{"formula": "Sr5In2Bi", "sg": "I4/mcm, tetragonal", "xc": "r²SCAN", "n(In 5s) per atom summed over filled states": 1.5, "E_F-referenced center of mass of the occupied In 5s partial DOS [eV]": -5.16, "n(In 5p) per atom summed over filled states": 3.3, "E_F-referenced center of mass of the occupied In 5p partial DOS [eV]": -1.03, "n(Bi 6s) per atom summed over filled states": 1.9, "E_F-referenced center of mass of the occupied Bi 6s partial DOS [eV]": -10.51}